Simulation summary

According to r2SCAN+rVV10, the (100) surface of Y2ZnSn in P21/m (11.2 Å film) has a mean density of states in a window of roughly ±0.2 eV centred on E_F of 0.968 states/eV per atom.

At the HSE06 hybrid DFT level, HfCu2 in P6/mmm shows a mean density of states in a window of roughly ±0.2 eV centred on E_F of 0.335 states/eV per atom and an average Fermi velocity of 5.692 10⁵ m/s.

At the r2SCAN meta-GGA level, Ag4TeSe5(110) surface in I4/m, #87 (thickness t = 6.2 Å) shows a mean density of states in a window of roughly ±0.2 eV centred on E_F of 0.602 states/eV per atom.

At the HSE06 hybrid DFT level, Ni4HfMg3(110) surface in P4/mmm, #123 (thickness t = 8.7 Å) shows a mean density of states in a window of roughly ±0.2 eV centred on E_F of 0.400 states/eV per atom.